Calculated properties

compound, space group, theory, energy of mixing from Ga3AlN4 and In3AlN4 in the Pm structure [meV/atom]
monoclinic ordered In₀.₅Ga₀.₂₅Al₀.₂₅N, Pm, PET-OMAD-S (machine-learned potential), -2.231